Ruddlesden-Popper Ba3Zr2S7 (space group I4/mmm), (001) face, outermost layer S, subsurface Ba
functional: r2SCAN+rVV10
specific surface energy: 0.47 J m⁻²